First-principles data

formula & symmetry & system & functional & remark & theoretical energy gap between occupied and unoccupied states [eV] \\
\hline
orthorhombic BeN$_{2}$Si & - & Cl substitutional on N (ClN) (site 1 of 2), x_Cl = 3.12% & DD-r2SCANH & - & 3.650 \\
Al$_{2}$Fe$_{2}$Ir$_{2}$TiZr & #115 & neutral vacant Ir site (VIr), periodic cell with 32 atoms & DFT (r2SCAN) & doubtful: a missing or small moment may come from starting with too little spin, or none & 0.000 \\